DFT results

compound & system & method & remark & result \\
\hline
a-In–Ga–Zn–O with cation ratio In:Ga:Zn = 2:3:1 & O atom (bonded to 1 In and 2 Ga at 1.84 to 2.08 Å), defect-free, quenched sample 6 & r²SCAN & such values missed their lab check; a learned potential made the glass; the sign means little, as η is near 1 & ¹⁷O NMR quadrupolar coupling parameter C_Q 3.85 MHz; electric-field-gradient (EFG) asymmetry η 0.90 \\
a-In–Ga–Zn–O with cation ratio In:Ga:Zn = 5:1:3 & O atom (bonded to 2 In and 1 Ga; 3.93 Å from the defect) at interstitial H (charge -1; as H on metal; nearest metals In at 1.8 Å, In at 2.0 Å, Zn at 2.5 Å, Zn at 2.7 Å and In at 2.9 Å) & r²SCAN & such values missed their lab check; a learned potential made the glass; usually not the lowest form at this charge & ¹⁷O NMR quadrupolar coupling parameter C_Q 3.90 MHz; electric-field-gradient (EFG) asymmetry η 0.28 \\
a-In–Ga–Zn–O with cation ratio In:Ga:Zn = 5:1:6 & O atom (bonded to 2 In, 1 Ga and 1 Zn; 3.28 Å from the defect) at interstitial H (charge +1; as a hydroxyl; nearest metals In at 2.5 Å, In at 2.6 Å, In at 2.7 Å, Ga at 2.7 Å and Zn at 3.0 Å) & r²SCAN & such values missed their lab check; a learned potential made the glass & ¹⁷O NMR quadrupolar coupling parameter C_Q -2.23 MHz; electric-field-gradient (EFG) asymmetry η 0.44 \\
a-In–Ga–Zn–O with cation ratio In:Ga:Zn = 1:4:1 & O atom (bonded to 1 In, 2 Ga and 1 Zn at 1.89 to 2.26 Å), defect-free, quenched sample 4 & r²SCAN & such values missed their lab check; a learned potential made the glass & ¹⁷O NMR quadrupolar coupling parameter C_Q 2.69 MHz; electric-field-gradient (EFG) asymmetry η 0.55 \\
a-In–Ga–Zn–O with cation ratio In:Ga:Zn = 2:1:2 & O atom (bonded to 2 In and 2 Zn at 2.04 to 2.13 Å), defect-free, quenched sample 5 & HSE06 on r2SCAN geometries & such values missed their lab check; a learned potential made the glass & ¹⁷O NMR quadrupolar coupling parameter C_Q -2.62 MHz \\
amorphous In-Ga-Zn oxide (In:Ga:Zn = 2:1:3) & O atom (bonded to 2 Ga and 1 Zn at 1.86 to 1.95 Å), defect-free, quenched sample 7 & HSE06 on r2SCAN geometries & such values missed their lab check; a learned potential made the glass & ¹⁷O NMR quadrupolar coupling parameter C_Q 3.79 MHz \\
a-Ga-Zn-O (cation ratio Ga:Zn = 5:1) & O atom (bonded to 2 Ga and 1 Zn; 2.58 Å from the defect) at interstitial H (charge +1; as a hydroxyl; nearest metals Ga at 2.3 Å, Ga at 2.4 Å, Ga at 2.7 Å, Ga at 2.9 Å and Ga at 3.0 Å) & LAK on r2SCAN geometries & such values missed their lab check; a learned potential made the glass; the sign means little, as η is near 1 & ¹⁷O NMR quadrupolar coupling parameter C_Q 4.95 MHz \\
amorphous In-Ga oxide (In:Ga = 3:1) & O atom (bonded to 3 In and 1 Ga at 2.05 to 2.24 Å), defect-free, quenched sample 5 & r²SCAN & such values missed their lab check; a learned potential made the glass & ¹⁷O NMR quadrupolar coupling parameter C_Q 1.50 MHz; electric-field-gradient (EFG) asymmetry η 0.68 \\
a-In–Ga–Zn–O with cation ratio In:Ga:Zn = 1:2:1 & O atom (bonded to 1 In, 1 Ga and 2 Zn; 3.43 Å from the defect) at interstitial H (charge -1; as a hydroxyl; nearest metals Ga at 2.5 Å, Ga at 2.5 Å, Ga at 2.8 Å, In at 2.8 Å and In at 3.0 Å) & r²SCAN & such values missed their lab check; a learned potential made the glass; it may ionize in a larger cell; metals trap two of the electrons, and in HSE06 such forms are almost never as stable as charge +1; includes a lasting rearrangement of the glass; the sign means little, as η is near 1 & ¹⁷O NMR quadrupolar coupling parameter C_Q -3.56 MHz; electric-field-gradient (EFG) asymmetry η 0.90 \\
a-In-Ga-O (cation ratio In:Ga = 2:1) & O atom (bonded to 3 In and 1 Ga at 2.13 to 2.19 Å), defect-free, quenched sample 8 & r²SCAN & such values missed their lab check; a learned potential made the glass; the sign means little, as η is near 1 & ¹⁷O NMR quadrupolar coupling parameter C_Q 3.30 MHz; electric-field-gradient (EFG) asymmetry η 0.91 \\
amorphous InGaZnO4 (cooled at 270 K/ps) & O atom (bonded to 1 In and 2 Ga; 3.68 Å from the defect) at an O vacancy with one H 2.1 Å away (charge -1; as H on metal; the missing O was bonded to 1 Ga and 3 Zn; the metals nearest to the vacant site are Ga at 1.7 Å, Zn at 1.8 Å, Zn at 2.0 Å, Zn at 2.6 Å and Zn at 2.7 Å) & HSE06 on r2SCAN geometries & such values missed their lab check; a learned potential made the glass; it may ionize in a larger cell; metals trap two of the electrons, and in HSE06 such forms are almost never as stable as charge +1; includes a lasting rearrangement of the glass & ¹⁷O NMR quadrupolar coupling parameter C_Q 4.54 MHz \\
a-In-Ga-O (cation ratio In:Ga = 1:5) & O atom (bonded to 1 In and 2 Ga; 2.75 Å from the defect) at an O vacancy with one H 2.8 Å away (charge -1; as H on metal; the missing O was bonded to 3 Ga; the metals nearest to the vacant site are Ga at 1.5 Å, Ga at 1.7 Å, Ga at 2.2 Å, Ga at 3.2 Å and Ga at 3.3 Å) & LAK on r2SCAN geometries & such values missed their lab check; a learned potential made the glass; metals trap two of the electrons, and in HSE06 such forms are almost never as stable as charge +1 & ¹⁷O NMR quadrupolar coupling parameter C_Q -4.08 MHz \\
a-In-Zn-O (cation ratio In:Zn = 1:2) & O atom (bonded to 4 Zn; 3.05 Å from the defect) at interstitial H (charge -1; as a hydroxyl; nearest metals Zn at 2.2 Å, Zn at 2.4 Å, Zn at 2.5 Å, Zn at 2.5 Å and Zn at 2.6 Å) & HSE06 on r2SCAN geometries & such values missed their lab check; a learned potential made the glass; it may ionize in a larger cell; metals trap two of the electrons, and in HSE06 such forms are almost never as stable as charge +1; includes a lasting rearrangement of the glass & ¹⁷O NMR quadrupolar coupling parameter C_Q 2.21 MHz \\
a-In-Zn-O (cation ratio In:Zn = 1:1) & O atom (bonded to 1 In and 3 Zn; 3.87 Å from the defect) at an O vacancy with one H 2.0 Å away (charge -1; as H on metal; the missing O was bonded to 3 In and 1 Zn; the metals nearest to the vacant site are Zn at 1.5 Å, In at 2.0 Å, In at 2.3 Å, In at 2.8 Å and In at 3.0 Å) & LAK on r2SCAN geometries & such values missed their lab check; a learned potential made the glass; it may ionize in a larger cell; metals trap two of the electrons, and in HSE06 such forms are almost never as stable as charge +1 & ¹⁷O NMR quadrupolar coupling parameter C_Q -2.45 MHz \\
amorphous Ga2O3 & O atom (bonded to 3 Ga; 3.67 Å from the defect) at interstitial H (charge +1; as a hydroxyl; nearest metals Ga at 2.5 Å, Ga at 2.5 Å, Ga at 2.7 Å, Ga at 2.9 Å and Ga at 3.1 Å) & r²SCAN & such values missed their lab check; a learned potential made the glass & ¹⁷O NMR quadrupolar coupling parameter C_Q 5.77 MHz; electric-field-gradient (EFG) asymmetry η 0.35 \\
amorphous Ga-Zn oxide (Ga:Zn = 1:1) & O atom (bonded to 2 Ga and 1 Zn; 2.78 Å from the defect) at an O vacancy holding one H (charge -1; as H on metal; the missing O was bonded to 2 Ga and 1 Zn; nearest metals Ga at 1.4 Å, Ga at 2.0 Å, Zn at 2.0 Å, Ga at 3.3 Å and Ga at 3.5 Å) & LAK on r2SCAN geometries & such values missed their lab check; a learned potential made the glass; metals trap two of the electrons; includes a lasting rearrangement of the glass & ¹⁷O NMR quadrupolar coupling parameter C_Q 5.32 MHz \\